Calculated properties

## BiGeSbO₆ in P312, trigonal
DFT-HSE06 results
calculated least direct gap: 4.18 eV
calculated band gap with spin-orbit coupling: 3.19 eV

## RbBa2Hf2TaO9 in Cmcm
DFT-r2SCAN results
mean surface energy of the equilibrium shape: 0.38 J/m²
share of the equilibrium shape on its main form of face: 74 %
flatness of the equilibrium shape: 5.89
elongation of the equilibrium shape: 1.04
sphericity of the equilibrium shape: 0.56
formation energy of a 5 nm particle: -3.287 eV per atom

## HfCu₆Zn₂Ga₄ in Immm, orthorhombic, (001) slab
DFT-r2SCAN results
adsorption energy of whole NH3 in r2SCAN: -1.34 eV

## Na₂La₇ in P3̄m1, trigonal, face: (0 0 1)
r²SCAN+rVV10 results
mean surface energy of the equilibrium shape: 0.44 J/m²
share of the equilibrium shape on its main form of face: 59 %
flatness of the equilibrium shape: 3.12
elongation of the equilibrium shape: 1
sphericity of the equilibrium shape: 0.73
formation energy of a 5 nm particle: 0.184 eV per atom

## Rb2AlBO4 in F-43m
DFT-r2SCAN results
density: 4.35 g/cm³
energy above competing phases: 95 meV/atom
cohesive energy: 5.35 eV/atom

## ZrFeSb in F4̄3m, cubic
DFT-r2SCAN results
volume: 19.6 Å³/atom

## SrEr₂Te₄ in Pnma, orthorhombic
r²SCAN+rVV10 results
volume: 33.3 Å³/atom

## Zr₂Co₃Al in P4₃32, cubic
DFT-r2SCAN results
bulk modulus: 134 GPa

## Y₂Ge₅ in Pmmn, orthorhombic, (112) slab
PET-MAD, on structures that it relaxed and DFT didn't results
remark: on (112), O next to Y, H to Ge
energy of H2O's fragments side by side by a learned potential, which relaxed the structures: -1.28 eV

## Cu₂ZnSiSe₂S₂ in P4̄c2, tetragonal
r²SCANh results
energy of formation: -0.63 eV/atom

## Co₆GeB₂ in Immm, orthorhombic
DFT-r2SCAN results
shear modulus: 109 GPa
Young's modulus: 283 GPa

## SrNb₃O₆ in P6₃/mcm, hexagonal
DFT-r2SCAN results
mean surface energy of the equilibrium shape: 1.33 J/m²
share of the equilibrium shape on its main form of face: 38 %
flatness of the equilibrium shape: 1.21
elongation of the equilibrium shape: 1
sphericity of the equilibrium shape: 0.95
formation energy of a 5 nm particle: -2.721 eV per atom

## Cu3Ti2Ta2O12 in Pn-3, (110) surface
r²SCAN+U results
remark: may be polar
surface energy: 1.40 J/m2

## Ti₂V₅W₅Cd₆ in Amm2, orthorhombic
DFT-r2SCAN results
energy of formation: -0.04 eV/atom

## Bi₁₂In₁₉IrO₄₈ in P1, triclinic
r²SCANh results
calculated least direct gap: 2.33 eV
calculated band gap with spin-orbit coupling: 2.01 eV
density: 8.02 g/cm³
energy above competing phases: 102 meV/atom

## rocksalt magnesium sulphide in Fm3̄m, cubic
the study of doping limits (r²SCAN, against HSE06's band edges) results
p-type doping limit above the valence-band top: 0.02 eV
n-type doping limit below the conduction-band bottom: 0.10 eV
higher doping limit: 0.10 eV